Calculated properties

1. rhombohedral CsRhS2 (space group R3m): r²SCAN effective mass of electrons 0.52 m₀
2. tetragonal Ag2AsCuTe4 (space group I-4): PET-MAD-S 1.6 (machine-learned potential) cell volume per atom 29.9 Å³ per atom
3. orthorhombic CoFe5Pt6 (space group Cmmm): PBEsol cell volume per atom 13.3 Å³ per atom
4. triclinic ordered Hg0.2Mg0.4Zn0.4S0.2Te0.8 (space group P1): HLE16 effective mass of electrons 0.20 m₀
5. Li3MgMo2Pd18 (space group I4mm): r²SCAN cell volume per atom 14.7 Å³ per atom
6. monoclinic ordered Hg0.6Zn0.4Se (space group Cm), +1% uniaxial deformation along [100]: HSE06 calculated band-gap energy 0.60 eV
7. orthorhombic molybdenum trisulfide (space group Pnma), -1.2% (001) biaxial strain: LDA calculated Eg (direct) 0.983 eV
8. monoclinic AsBa2GeSb (space group P21/m), with the lattice vectors of Ba2SbSnAs: r2SCAN+rVV10 calculated band-gap energy 0.00 eV